Computed values

Q: What does ωB97M-V//ωB97X-D3(BJ) give for the gas-phase dissociative electron attachment e⁻ + AsH2(tBu) → AsH2 + tBu⁻ (remark: not checked against measurements)?
A: The thermochemical threshold energy at 0 K is 2.52 eV.

Q: What does ωB97M-V//ωB97X-D3(BJ) give for the gas-phase dissociative ionization e⁻ + Si(NCO)3 → Si(NCO)2⁺ + NCO + 2 e⁻ (remark: not checked against measurements)?
A: The thermochemical threshold energy at 0 K is 12.23 eV.

Task: estimate the B2GP-PLYP-D3(BJ)//ωB97X-D3(BJ) result for the gas-phase dissociative electron attachment e⁻ + SiF(NH2)3 → SiF(NH2)2⁻ + NH2 (remark: not checked against measurements).
Answer: thermochemical threshold energy at 0 K 3.80 eV

Q: What does ωB97M-V//ωB97X-D3(BJ) give for the EI fragmentation pathway VCl + e⁻ → V⁺ + Cl + 2e⁻ (gas phase) (remark: not checked against measurements)?
A: The thermochemical threshold energy at 0 K is 10.90 eV.

Q: What does r2SCAN-D4//ωB97X-D3(BJ) give for the reaction PtBr4(g) + e⁻ → PtBr3⁻(g) + Br(g) (remark: not checked against measurements; a ground state's spin is unsure)?
A: The thermochemical threshold energy at 0 K is -1.78 eV.

Task: estimate the CCSD(T)//ωB97X-D3(BJ) result for the gas-phase dissociative ionization e⁻ + TeCl(OEt) → TeCl + OEt⁺ (rearranged) + 2 e⁻ (remark: not checked against measurements).
Answer: thermochemical threshold energy at 0 K 8.64 eV

Q: What does r2SCAN-D4//ωB97X-D3(BJ) give for the gas-phase EI fragmentation pathway Hf(OH)2 + e⁻ → [Hf(OH)]⁺ + OH + 2e⁻ (remark: not checked against measurements)?
A: The thermochemical threshold energy at 0 K is 11.74 eV.

Q: What does ωB97M-V//ωB97X-D3(BJ) give for the loss of O⁻ from RhOI on gas-phase electron attachment to leave neutral RhI (remark: not checked against measurements; unsure, as CCSD(T) disagrees)?
A: The thermochemical threshold energy at 0 K is 1.95 eV.

Q: What does PBE0-D3(BJ)//ωB97X-D3(BJ) give for the gas-phase dissociative ionization e⁻ + CuCp(PH3) → CuCp⁺ + PH3 + 2 e⁻ (remark: not checked against measurements)?
A: The thermochemical threshold energy at 0 K is 9.27 eV.

Q: What does PBE0-D3(BJ)//ωB97X-D3(BJ) give for the gas-phase EI fragmentation pathway AlCl2(OSiH3) + e⁻ → [AlCl2]⁺ + SiH3O + 2e⁻ (remark: not checked against measurements)?
A: The thermochemical threshold energy at 0 K is 13.35 eV.

Q: What does ωB97M-V//ωB97X-D3(BJ) give for the gas-phase EI fragmentation MoCl3Br + e⁻ → [MoCl3]⁺ + Br + 2e⁻ (remark: not checked against measurements)?
A: The thermochemical threshold energy at 0 K is 11.72 eV.

Task: estimate the B2GP-PLYP-D3(BJ)//ωB97X-D3(BJ) result for the gas-phase ion-pair formation e⁻ + Co(CO)(NO)(NCMe) → Co(CO)(NCMe)⁺ + NO⁻ + e⁻ (NCMe: acetonitrile) (remark: not checked against measurements).
Answer: thermochemical threshold energy at 0 K 6.92 eV

Task: estimate the r2SCAN-D4//ωB97X-D3(BJ) result for the gas-phase dissociative electron attachment e⁻ + CF2=CFCH=CH2 → CH2CHCFCF + F⁻ (parent molecule: 1,1,2-trifluoro-1,3-butadiene) (remark: not checked against measurements).
Answer: thermochemical threshold energy at 0 K 2.08 eV

Task: estimate the PBE0-D3(BJ)//ωB97X-D3(BJ) result for electron-impact ion-pair formation of Ag⁺ and Cl⁻ from gas-phase AgCl (remark: not checked against measurements).
Answer: thermochemical threshold energy at 0 K 7.22 eV

Q: What does ωB97M-V//ωB97X-D3(BJ) give for the gas-phase dissociative ionization e⁻ + Ir(dmae) → Ir⁺ + dmae + 2 e⁻ (dmae: 2-dimethylaminoethoxo) (remark: not checked against measurements; a ground state's spin is unsure)?
A: The thermochemical threshold energy at 0 K is 12.21 eV.

Q: What does PBE0-D3(BJ)//ωB97X-D3(BJ) give for dissociative electron ionisation of an isolated GeCl3I molecule giving neutral GeCl2I, Cl⁺ and 2 outgoing electrons (remark: not checked against measurements)?
A: The thermochemical threshold energy at 0 K is 16.57 eV.

Q: What does r2SCAN-D4//ωB97X-D3(BJ) give for the gas-phase dissociative electron attachment e⁻ + PhNHMe → C7H8N (SMILES C[N]c1ccccc1) + H⁻ (parent molecule: N-methylaniline) (remark: not checked against measurements)?
A: The thermochemical threshold energy at 0 K is 2.88 eV.

Q: What does r2SCAN-D4//ωB97X-D3(BJ) give for the gas-phase dissociative electron attachment e⁻ + MoO2Cl2(NMe3) → MoOCl2(NMe3) + O⁻ (remark: not checked against measurements; a ground state's spin is unsure)?
A: The thermochemical threshold energy at 0 K is 4.45 eV.

Q: What does PBE0-D3(BJ)//ωB97X-D3(BJ) give for the gas-phase DEA channel SiH2(NSi2H6) + e⁻ → SiH2⁻ + NSi2H6 (remark: not checked against measurements)?
A: The thermochemical threshold energy at 0 K is 2.57 eV.

Task: estimate the ωB97M-V//ωB97X-D3(BJ) result for the gas-phase ion-pair formation e⁻ + Mo(NtBu)(NMe2) → Mo(NtBu)⁺ + NMe2⁻ + e⁻ (remark: not checked against measurements).
Answer: thermochemical threshold energy at 0 K 8.97 eV

Task: estimate the PBE0-D3(BJ)//ωB97X-D3(BJ) result for the gas-phase dissociative electron attachment e⁻ + TaF5(NCMe) → TaF4(NCMe) + F⁻ (NCMe: acetonitrile) (remark: not checked against measurements).
Answer: thermochemical threshold energy at 0 K 2.85 eV

Task: estimate the r2SCAN-D4//ωB97X-D3(BJ) result for the gas-phase dissociative electron attachment e⁻ + MgCl(NMe2) → Mg(NMe2)⁻ + Cl (remark: not checked against measurements).
Answer: thermochemical threshold energy at 0 K 3.67 eV

Q: What does r2SCAN-D4//ωB97X-D3(BJ) give for the loss of Br⁻ from PBr3 on gas-phase electron attachment to leave neutral PBr2 (remark: not checked against measurements)?
A: The thermochemical threshold energy at 0 K is -0.76 eV.

Q: What does r2SCAN-D4//ωB97X-D3(BJ) give for the gas-phase dissociative ionization e⁻ + SnMe(NH2)3 → SnMe(NH2)2⁺ + NH2 + 2 e⁻ (remark: not checked against measurements)?
A: The thermochemical threshold energy at 0 K is 9.30 eV.